DFT results

Task: estimate the r²SCAN result for Si substituting for Ga in orthorhombic ordered Ga0.4Al0.6N (space group Imm2) (site fraction 1/10).
Answer: ΔE_sub 0.62 eV

Q: What does HSE06 give for Ti substituting for Sc (site 2 of 2) in monoclinic GaN4Sc2Y (space group Pm) (site fraction 1/8) (remark: doubtful: it includes the strain energy of another functional's geometry)?
A: The ΔE_sub is 1.27 eV.

Q: What does HSE06 give for Cu substituting for Ti in C15 Co2Ti (space group Fd-3m) (site fraction 1/8) (remark: doubtful: it includes the strain energy of another functional's geometry)?
A: The ΔE_sub is 1.22 eV.

Q: What does LDA give for P substituting for N (site 5 of 8) in triclinic N6Zn (space group P1) (site fraction 1/24) (remark: doubtful: it includes the strain energy of another functional's geometry)?
A: The ΔE_sub is 1.12 eV.